Si, Au–Ge complex (Au_Si–Ge_Si), charge 0, spin 3/2, about C3v symmetry, nucleus: Si with 4 Si at 2.36 Å, 5.94 Å from the atom with the most spin, mean of 6 alike | hybrid DFT (HSE06) (remark: the ground state is unsure; the isotropic part lacks core polarization) | ²⁹Si A-tensor principal component of least magnitude -5.70 MHz | ²⁹Si hyperfine parameter A_2 (principal values ordered by magnitude) -5.87 MHz | ²⁹Si A-tensor eigenvalue of greatest magnitude -10.4 MHz
beta-SiC, W at the Si position (W_Si), 3C polytype, charge 0, spin 1, about Td symmetry, nucleus: Si with 4 C at 1.89 Å, 4.36 Å from the atom with the most spin, mean of 6 alike | hybrid DFT (HSE06) (remark: the isotropic part lacks core polarization) | ²⁹Si A-tensor principal component of least magnitude -0.89 MHz | ²⁹Si hyperfine parameter A_2 (principal values ordered by magnitude) -0.89 MHz | ²⁹Si A-tensor eigenvalue of greatest magnitude -1.42 MHz
β-Si3N4 [P63/m], C on Si's site next to Mg on Si's site, charge -1, spin 1/2, about C1 symmetry, nucleus: Si with 4 N at 1.70 to 1.74 Å, 1.7 Å from the atom with the most spin | hybrid DFT (HSE06) (remark: the isotropic part lacks core polarization) | ²⁹Si A-tensor principal component of least magnitude 26.8 MHz | ²⁹Si hyperfine parameter A_2 (principal values ordered by magnitude) 28.4 MHz | ²⁹Si A-tensor eigenvalue of greatest magnitude 29.9 MHz
low quartz (SiO₂), C–Na complex (C_O–Naᵢ), charge 0, spin 1/2, about C1 symmetry, nucleus: Si with 3 O at 1.61 to 1.64 Å and 1 C at 1.82 Å, 1.82 Å from the atom with the most spin | hybrid DFT (HSE06) (remark: the isotropic part lacks core polarization) | ²⁹Si A-tensor principal component of least magnitude 40.4 MHz | ²⁹Si hyperfine parameter A_2 (principal values ordered by magnitude) 44.3 MHz | ²⁹Si A-tensor eigenvalue of greatest magnitude 45.6 MHz
hafnon (HfSiO₄), Y–H complex (Y_Hf–Hᵢ), charge -1, spin 1/2, about C1 symmetry, nucleus: Si with 4 O at 1.62 to 1.65 Å, 1.87 Å from the atom with the most spin | hybrid DFT (HSE06) (remark: this charge is never the stable one; the isotropic part lacks core polarization) | ²⁹Si A-tensor principal component of least magnitude 24.6 MHz | ²⁹Si hyperfine parameter A_2 (principal values ordered by magnitude) 29.5 MHz | ²⁹Si A-tensor eigenvalue of greatest magnitude 30.0 MHz